Calculated properties

3R-TaSe2 by HSE06 => electron effective mass 1.90 m_e